Calculated properties

Compound & Symmetry & Case & Functional & Valence band maximum below the vacuum level [eV] \\
\hline
Rb2SbF5 & Cmcm, #63 & (001)-oriented surface, 6.8 Å thick film & DFT-r2SCAN & 6.1 \\